RPBE//rev-vdW-DF2 run on bond scission of adsorbed NHN that gives NH* and N* on nickel (111) (remark: not checked against measurements) finished: energy change of the surface reaction, each species adsorbed on its own = -1.13 eV
ωB97X-D3(BJ) run on gaseous C2HCl3⁺, doublet, cation of: trichloroethylene finished: minimum C-Cl bond length = 1.637 Å, longest C-Cl bond = 1.654 Å, C–H bond length = 1.086 Å, carbon–carbon distance = 1.408 Å
r2SCAN on r2SCAN+rVV10 geometries run on 2H-WS2 (P63/mmc) with a substitutional Cl_S density of 7.7×10²⁰ cm⁻³ (2.08% of the S sublattice), non-SOC calculation, bulk layered phase, ordered array of charge-neutral dopants, undoped lattice constants from r2SCAN+rVV10 (remark: not checked against measurements; the sampled k-points may miss some valleys) finished: penetration of the Fermi level into the conduction band of the impurity-free host with as many electrons in a uniform positive background = 0.162 eV
r2SCAN+rVV10 run on Zn and Ti co-doped wurtzite AlN (8.33% and 8.33% of cation sites, respectively), (0001) film, -2% biaxial strain, one Al40Zn4Ti4N48 SQS finished: mass per unit volume = 3.685 g cm⁻³, effective frequency of polar phonons polarised perpendicular to c = 672 cm-1, effective polar optical phonon frequency parallel to the c axis = 592 cm-1